MgSn2HgSe4 [P2/m] by PBEsol => calculated band gap Eg 0.0 eV
RuCuAl4 [P3m1] by PET-OMAD-S (machine-learned potential) => volume 15 Å^3/atom